When a short-circuited Mo(110)/Hf0.5Zr0.5O2(001)/Mo(110) capacitor with a polar Pca2_1 film (8 cation planes thick, ordered alloy, bcc Mo strained to fit the film, single domain, polarization counted from cubic fluorite, with Ge in place of all the outermost cations at its top interface, polarized toward the top interface) is calculated with r2SCAN+rVV10 (remark: not checked against measurements; an interface reacted), the Φ_n(top interface) − Φ_n(stoichiometric top interface) is -0.45 eV. When dissolved Be in Rh (Fm-3m) is calculated with optB86b-vdW on r2SCAN geometries (remark: the same calculation in r2SCAN missed its lab check on differences between solutes), the equilibrium vacancy-mechanism diffusion activation energy Q, measured from its lowest-energy site is 3.21 eV. When the second intermediate in the aqueous cleavage of the Si-Si bond of SiH(OH)2-SiH3 (a cluster model of silicon) by OH⁻ with N(CH3)4⁺ (3 further explicit waters, etchant at 1 mol/L, its parts already together, associative path; at this point: with the bond broken and a new group on the center) is calculated with B3LYP-D4/C-PCM, the r(Si–Si_leaving) is 4.289 Å. We ran LAK ΔSCF on r2SCAN geometries on a Zr atom (bonded to 3 N at 2.21 to 2.26 Å and 1 O at 2.35 Å; 0.2 Å from the defect's centre; in the electrode's outer plane that the polarization points towards) at a Ti vacancy (in the electrode's outer plane that the polarization points towards) in a stack of orthorhombic Hf0.5Zr0.5O2 between TiN(111) electrodes (remark: atoms' shifts narrowly missed their lab check; one small model of the interface; atoms move off their sites; the stack's own moments are left out; the oxide's binding energies are probably too high) and found that its offset of the solid's Fermi-referenced Zr 3d binding energy from the vacuum-referenced Zr 3d ionization energy of gaseous ZrF4 is -11.61 eV. We ran LDA on r2SCAN+rVV10 geometries on a free-standing (100) film of 6 cation layers cut from rutile (P42/mnm) SnO2 (2×1 cell, with 2 × (O replaced by 2 F) on each face per 30 Å² cell) (remark: not checked against measurements) and found that its surface energy σ (mean of both faces, relative to the crystal and free HF and H2O at 0 K) is -0.24 J/m2, its energy of formation from bulk rutile (P42/mnm), free HF and free H2O at 0 K is -76.5 meV per cation, its E(products) − E(reactants) per O replaced by 2 F when the clean slab reacts with HF and liberates H2O is -1.687 eV and its magnitude of the vacuum potential step across the slab is 0.00 eV. When Hf substituting for Pt in free-standing monolayer 1T-PtSe2 is calculated with hybrid DFT (HSE06) (remark: such sites, shapes and spins missed their lab check), the net spin magnetic moment (q = -1) is 1 μ_B, the separation between the Hf atom and its closest neighbour, Se, for q = -1 is 2.55 Å and the net atomic charge of Hf from Bader analysis, charge state -1 is 2.12 e. When *SiCl3CH3 → *SiCl2CH3 + *Cl on Mo5Si3(110) (Si-terminated) is calculated with optB88-vdW//rev-vdW-DF2 (remark: the same calculation in rev-vdW-DF2 missed its lab check), the reaction barrier measured from the adsorbed reactant is 0.64 eV and the TS energy vs. gas-phase reactant is 0.11 eV. We ran PBEsol on HSE06 geometries on N on As's site next to S on As's site in zinc-blende GaAs (F-43m) (charge 0, spin 1/2, about Cs symmetry, nucleus: Ga with 1 N at 2.08 Å, 2 As at 2.55 Å and 1 S at 2.72 Å, with the most spin) (remark: this charge is never the stable one; probably depends on the cell's size) and found that its N↑ − N↓ in the atom's Voronoi cell is 0.156 electrons. We ran HSE06 on r2SCAN geometries on a Ga atom (neighbours O at 1.81, 1.89 and 1.90 Å; H at 1.62 Å; nearest metal Ga at 2.98 Å; 1.62 Å from the defect) at an O vacancy holding one H (charge +1; as H on metal; the missing O was bonded to 1 Ga and 3 Zn; nearest metals Ga at 1.8 Å, Zn at 2.3 Å, Zn at 2.4 Å, Zn at 2.5 Å and Zn at 3.6 Å) in a-GaZnO (Ga:Zn = 1:2) (remark: such values missed their lab check; a learned potential made the glass; the sign means little, as η is near 1) and found that its C_Q (e²qQ/h) of ⁷¹Ga is -12.7 MHz and its η_Q is 0.96. We ran hybrid DFT (HSE06) on the aluminum–beryllium complex (Al_{Si}–Be_{Si}) in 4H-silicon carbide (P63mc) (4H polytype, charge -1, spin 1, on the hexagonal site of Si and the hexagonal site of Si, about C1 symmetry, nucleus: C with 3 Si at 1.85 to 1.87 Å and 1 Al at 2.01 Å, 5.46 Å from the atom with the most spin) (remark: the ground state is unsure) and found that its ¹³C hyperfine A-tensor eigenvalue closest to zero is 1.38 MHz, its middle principal component of the carbon-13 HFC tensor (ordered by magnitude) is 1.75 MHz, its A(¹³C) principal value (largest in magnitude) is 18.8 MHz and its part of the ¹³C hyperfine constant a_iso due to core-electron spin polarization is -6.68 MHz. When the aluminum–nitrogen complex (Al_{Hf}–N_{O}) in HZO (HfZrO4) (Pc) (polar orthorhombic phase, Hf and Zr in alternate (001) planes, charge +1, spin 1/2, on the O site with 2 Hf and 1 Zr at a mean 2.11 Å, about C1 symmetry, nucleus: O with 2 Zr at 2.03 to 2.15 Å and 1 Hf at 2.09 Å, 2.61 Å from the atom with the most spin) is calculated with r2SCAN on HSE06 geometries (remark: in a test radical the isotropic part was over 25% off the all-electron value), the Fermi contact hyperfine coupling a_iso of ¹⁷O is -11.1 MHz and the A_dip(¹⁷O) (A∥ = A_iso + 2A_dip) is -5.60 MHz. When H diffusion along the Mo Σ13(510)[001] symmetric tilt GB (bcc) is calculated with DFT (PBEsol) (remark: the same calculation in r2SCAN missed its lab check), the segregation energy referenced to the solute's lowest-energy site in bulk Mo (negative values favor segregation) is -1.05 eV. When an ordered monolayer of the phosphonic acid C7H9O3P (R-PO(OH)2 → RPO3H* + ½ H2, R = benzyl) on bare W(110) (3.54 molecules per nm², 1 per cell) is calculated with optB88-vdW on rev-vdW-DF2 geometries (remark: not checked against measurements), the grafting energy per molecule from the vapour onto the ungrafted surface (favourable when negative) is -3.29 eV. When Ti on Al's site next to interstitial H in wurtzite AlN (P63mc) (net spin 0 μB at charge +2 and 1 μB at charge +1, in a metastable form at charge +2) is calculated with DFT (r2SCAN) (remark: one charge is never the lowest (negative U); the pair isn't bound at some charges; such barriers missed their lab check, and real ones can be far lower), the nonradiative electron capture barrier in the Marcus approximation, charge state +2 before capture is 1.01 eV, the hole capture barrier E_b (classical, CCD, initial charge state q = +1) is 0.66 eV and the E_b (Marcus), hole capture, q = +1 is 0.57 eV. When a Si dangling bond back-bonded to three Si atoms near the HfO2/Si(001) interface (0.6 Å into the Si from interface 1, the upper (001) face of Si against HfO2, total charge 0, reaction: Si-F + H2O → Si-OH + HF) is calculated with DFT (r2SCAN) (remark: one path at one site in one model; the bonds that change differ from those named; an end point may not be fully relaxed; not checked against measurements), the initial-state energy E_IS referenced to the isolated neutral passivated dangling bond and H2O(g) is -0.21 eV and the transition-state energy relative to the isolated neutral passivated site and gas-phase H2O is 0.71 eV. We ran DFT (r2SCAN) on an In atom (bonded to 6 O at 2.07 to 2.35 Å) in amorphous indium gallium zinc oxide with an atomic ratio of In:Ga:Zn = 3:2:1 (defect-free, quenched sample 4) (remark: such values missed their lab check, which had only other elements; a learned potential made the glass) and found that its ¹¹⁵In quadrupolar coupling constant C_Q is 217 MHz and its η_Q is 0.59. We ran DFT (PBEsol) on diffusion of the pair of substitutional Si and a vacancy on Al sites in bulk CsCl-type RhAl (remark: not checked against measurements) and found that its barrier to migration is 2.27 eV. When fluorine replacing tellurium (F_{Te}) in BiSbTe3 (P2/m) (an ordered alloy, on the 1e site with 2 Sb + 4 Bi neighbours at a mean 3.23 Å, with the pure elements as reservoirs) is calculated with rev-vdW-DF2 with HSE06 band edges (remark: an unsure finite-size correction; not checked against measurements), the formation energy with the Fermi level at midgap is -1.91 eV and the equilibrium charge state for a mid-gap Fermi level is 1 e. When an unsupported 0.45-nm-thick nanosheet with (001) faces, made of Cu3Al (Pmmn) (with the a axis shorter than b, 4 atomic layers, both faces Al/Cu-terminated and cut 0.77 Å above the next Cu layer) is calculated with PBEsol on rescaled r2SCAN geometries (remark: this method missed its lab check on elements' work functions), the work function is 4.68 eV. When an ordered monolayer of the sulfonic acid C4H10O3S (R-SO3H → RSO3* + H*, R = butyl, H* on a surface anion) on bare tetragonal SrTiO3(001), TiO2-ended (4.95 molecules per nm², 3 per cell) is calculated with rev-vdW-DF2 (remark: this kind of calculation missed its lab check; such changes were mostly too negative), the coating-induced vacuum level shift without band bending is -0.19 eV. We ran DFT (r2SCAN) on an O atom (bonded to 3 Ga at 1.83 to 1.98 Å) in amorphous Ga-Zn oxide (Ga:Zn = 1:1) (defect-free, quenched sample 8) (remark: such values missed their lab check; a learned potential made the glass) and found that its ¹⁷O quadrupolar coupling constant C_Q is 4.57 MHz and its η_Q is 0.28. We ran rev-vdW-DF2 on one Nb atom replacing an Ni atom in the topmost plane of the spin-polarized, ferromagnetic Ni(100) surface and found that its vertical position of Nb above the clean surface's outermost atoms is 0.18 Å, its Nb offset from the lattice site is 0.18 Å, its distance between Nb and the closest Ni atom is 2.48 Å, its atoms-in-molecules (AIM) charge of niobium is 1.06 e, its magnetic moment change of the slab is -4.5 μ_B and its maximal displacement magnitude among host atoms is 0.03 Å. When the hafnium–nitrogen complex (Hf_{Ge}–N_{O}) in quartz-type germanium dioxide (charge +1, spin 1, about C1 symmetry, nucleus: O with 1 Ge at 1.74 Å and 1 Hf at 1.92 Å, 2.76 Å from the atom with the most spin) is calculated with r2SCAN on HSE06 geometries, the ¹⁷O quadrupolar coupling constant C_Q is -4.68 MHz and the N↑ − N↓ in the atom's Voronoi cell is 0.045 electrons. When intact adsorbed Si(OEt)4 on hydroxylated monoclinic ZrO2(-111) surface (4.5 bridging OH/nm²) (coverage 0.75 per nm²) is calculated with r2SCAN on r2SCAN+rVV10 geometries (remark: a bond of the surface opens), the vacuum level with the adsorbate relative to that of the adsorbate-free surface is -0.76 eV. When a Zr atom (bonded to 6 O at 2.03 to 2.29 Å and 1 H at 2.15 Å; bonded to the added H; 1.1 Å into the orthorhombic Hf0.5Zr0.5O2 from the interface) at interstitial H (charge -1; 0.4 Å into the amorphous SiO2 from the interface) in a stack of orthorhombic Hf0.5Zr0.5O2(100)/amorphous SiO2 stack is calculated with r2SCAN ΔSCF on HSE06 geometries (remark: atoms' shifts narrowly missed their lab check; one small model of the interface; the alloy is an ordered stand-in), the Zr 3d XPS shift relative to the mean line of pristine orthorhombic Hf0.5Zr0.5O2 is -0.24 eV. We ran DFT (r2SCAN) on vacancy-compensated Ba-doped Hf0.5Zr0.5O2 (monoclinic, P21/c) with 6.25% Ba on cation sites and 3.12% vacancies on O sites (clamped to the polar phase's (001) plane at 0% biaxial strain, in its own lowest orientation, one quasi-random Hf15Zr15Ba2O62 cell) (remark: not checked against measurements) and found that its total energy relative to the ferroelectric orthorhombic (Pca2_1) film is -21.9 meV per formula unit. We ran harmonic transition-state theory on rev-vdW-DF2 on H loss from SiH3Cl* to give SiH2Cl* and H* on the Si-terminated (110) facet of Mo3Si already carrying 8.9 Si adatoms per nm² (1.35 nm² cell) (remark: this method missed its lab check on clean surfaces' barriers) and found that its log₁₀ of the forward rate constant k_f (s⁻¹) at 200 °C is 7.2, its log₁₀ of the forward rate constant k_f (s⁻¹) at 300 °C is 7.9, its log₁₀ of the forward rate constant k_f (s⁻¹) at 400 °C is 8.4, its log10 of the backward rate constant in site⁻¹ s⁻¹ at 300 °C and unit coverages is 1.6 and its log10 of the probability of reaction per surface impingement from the gas at 300 °C is -3.7. We ran BEEF-vdW on rev-vdW-DF2 geometries on an ordered monolayer of the carboxylic acid C7HF5O2 (R-COOH → RCOO* + ½ H2, R = pentafluorophenyl) on (110) face of bare tantalum (4.35 molecules per nm², 2 per cell) (remark: not checked against measurements; a carboxylate has bent over, and binds through its carbon too) and found that its grafting energy per molecule from the vapour onto the ungrafted surface (favourable when negative) is -3.01 eV. We ran DFT (r2SCAN) on the boron–oxygen complex (B_{Si}–O_{i}) in zinc-blende SiGe (an ordered alloy, charge -1, C1 but nearly Cs symmetry, atom: the defect's B, with 4 Ge as neighbours) (remark: the structure may be metastable in r2SCAN) and found that its on-site force constant along the stiffest axis (all other atoms fixed) is 13.4 eV/Å², its on-site force constant along the intermediate principal axis (all other atoms fixed) is 11.1 eV/Å² and its on-site IFC (softest axis, other atoms fixed) is 11.1 eV/Å². We ran rev-vdW-DF2 on r2SCAN+rVV10 geometries on Ta adatom on free-standing single-layer 1H-MoS2 under 2% biaxial tensile strain, with one S vacancy in the top face and one in the bottom face as close as possible (remark: the same calculation in r2SCAN+rVV10 missed its lab check) and found that its E_sheet + E_free atom − E_sheet+atom at the most stable site is 6.83 eV, its transition-state energy for penetration relative to the free atom is -4.24 eV, its energy at the most stable site relative to an adatom on the pristine sheet is -3.33 eV and its relative energy of the pass-through transition state (zero: adatom on pristine sheet) is -0.75 eV. When perovskite SrZrO3:Sn (6 Sn_Zr per 8 f.u.) (one quasi-random cell, stress-free, space group P21/m, pseudocubic axes a ≤ b ≤ c, single domain at 0 K and fixed strain) is calculated with DFT (PBEsol) (remark: the same calculation in r2SCAN+rVV10 missed its lab check), the lowest principal value of the static dielectric constant κ is 17.9, the intermediate principal static dielectric constant is 20.4 and the static dielectric constant κ along the highest-permittivity principal axis is 21.5. We ran DFT (r2SCAN) on one chlorine atom introduced into the amorphous Ir45Ta55 structure (in one cell, at the highest saddle of the easiest endless path, with nearby atoms Ta 2.33, Ta 2.36, Ta 2.38, Ta 2.46, Ir 2.51 Å away) (remark: a learned potential made the glass; no mode is imaginary here, as the unstable one also moves the host) and found that its lowest of the three normal-mode frequencies of chlorine in a rigid host is 82 1/cm, its frequency of the second-lowest of the three chlorine vibrational modes with the host held fixed is 357 1/cm and its ν_max of the three Cl modes (host fixed) is 404 1/cm.